DFT results

Co6Ni5Rh (Cmmm, #65) by r2SCAN meta-GGA => calculated band-gap energy 0.00 eV
ScPaGeO6 (P-31c, #163) by HSE06 hybrid DFT => calculated band-gap energy 4.71 eV
Ag2CuP4O12 (C2/c, #15) by r2SCAN meta-GGA => calculated band-gap energy 1.13 eV
SrAg(SeO3)2 (C2/c) by HSE06 hybrid DFT => calculated band-gap energy 2.23 eV
SnTe (R3m) by HSE06 hybrid DFT => calculated band-gap energy 0.34 eV; vs expt.: SnTe (NaCl type, Fm-3m): band gap 0.3 eV
KCoC4O4 (C2/c, #15) by HSE06 hybrid DFT => calculated band-gap energy 4.99 eV
RbK2VSe4 (I-42m, #121) by r2SCAN+rVV10 => calculated band-gap energy 1.30 eV
Y3Ir8In (R3m, #160) by r2SCAN meta-GGA => calculated band-gap energy 0.00 eV
SrAlF5 (P212121) by HSE06 hybrid DFT => calculated band-gap energy 9.82 eV
gold(III) phosphate (C2/c, #15) by GW (G₀W₀@r2SCAN) => calculated band-gap energy 4.26 eV
Rb5PaO5 (C2/c, #15) by r2SCAN meta-GGA => calculated band-gap energy 2.10 eV
CaGeS2 (Pmc21) by HSE06 hybrid DFT => calculated band-gap energy 1.06 eV
K2Ru3O8 (C2/m, #12) by HSE06 hybrid DFT => calculated band-gap energy 1.42 eV
TaMnRhGa (F-43m, #216) by HSE06 hybrid DFT => calculated band-gap energy 0.91 eV
AgCuCdCl4 (Imma, #74) by r2SCAN meta-GGA => calculated band-gap energy 0.72 eV
Na2CuH3 (Cmce, #64) by HSE06 hybrid DFT => calculated band-gap energy 3.65 eV